Computed values

La2AgAl2 in C2/m by DFT (r2SCAN) -> electron occupation of the 3p subshell per aluminum atom 2.2, EF-referenced center of mass of the occupied Al 3p partial DOS -2.12 eV
InIrSe3 in R-3 by DFT (r2SCAN) -> electron occupation of the 5s subshell per indium atom 1.1, centre of gravity of the occupied In 5s states with respect to the top of the valence band -5.57 eV, electron occupation of the 5p subshell per indium atom 1.6, electron occupation of the 5d subshell per iridium atom 7.7, centre of gravity of the occupied Ir 5d states with respect to the top of the valence band -2.71 eV, electron occupation of the 4p subshell per selenium atom 4.4
Ca2AcSbO6 in Pc by DFT (r2SCAN) -> electron occupation of the 5p subshell per antimony atom 1.0, centre of gravity of the occupied Sb 5p states with respect to the top of the valence band -3.79 eV, electron occupation of the 2p subshell per oxygen atom 5.1, centre of gravity of the occupied O 2p states with respect to the top of the valence band -1.52 eV
ScRhO3 in Cmcm by DFT (r2SCAN) -> electron occupation of the 3d subshell per scandium atom 1.2, centre of gravity of the occupied Sc 3d states with respect to the top of the valence band -4.29 eV, electron occupation of the 4d subshell per rhodium atom 7.3, centre of gravity of the occupied Rh 4d states with respect to the top of the valence band -2.56 eV, electron occupation of the 2p subshell per oxygen atom 4.9, centre of gravity of the occupied O 2p states with respect to the top of the valence band -4.27 eV
NiVTe4 in C2/m by r²SCAN+rVV10 -> electron occupation of the 3d subshell per nickel atom 8.8, EF-referenced center of mass of the occupied Ni 3d partial DOS -2.46 eV, electron occupation of the 3d subshell per vanadium atom 3.9, EF-referenced center of mass of the occupied V 3d partial DOS -1.51 eV, electron occupation of the 5s subshell per tellurium atom 1.9, EF-referenced center of mass of the occupied Te 5s partial DOS -11.29 eV
La5Pt3Cu2Al15 in I4mm by DFT (r2SCAN) -> electron occupation of the 3d subshell per copper atom 9.7, EF-referenced center of mass of the occupied Cu 3d partial DOS -3.56 eV, electron occupation of the 3p subshell per aluminum atom 2.2, EF-referenced center of mass of the occupied Al 3p partial DOS -2.96 eV
holmium thiophosphate in I41/acd by DFT (r2SCAN) -> electron occupation of the 5d subshell per holmium atom 1.7, electron occupation of the 3p subshell per phosphorus atom 2.8, electron occupation of the 3p subshell per sulfur atom 4.6, centre of gravity of the occupied S 3p states with respect to the top of the valence band -2.34 eV
Cr3Pt5 in Cmmm by DFT (r2SCAN) -> electron occupation of the 3d subshell per chromium atom 4.9, EF-referenced center of mass of the occupied Cr 3d partial DOS -2.03 eV, electron occupation of the 5d subshell per platinum atom 8.9, EF-referenced center of mass of the occupied Pt 5d partial DOS -3.75 eV